Simulation summary

Mg2Hg3Zn2Se7 (R3m, no. 160) by SevenNet-0 (machine-learned potential) => formation enthalpy -0.6 eV/atom
SnGe2Pb2 (Imm2, no. 44) by LAK (remark: doubtful: it includes the strain energy of another functional's geometry) => formation enthalpy 0.2 eV/atom
CTe2 (Pnma, no. 62) by HSE06+D3(BJ) (remark: doubtful: it includes the strain energy of another functional's geometry) => formation enthalpy 1.3 eV/atom
CoAu3Al4 (P-3m1, no. 164) by HSE06 => formation enthalpy -0.2 eV/atom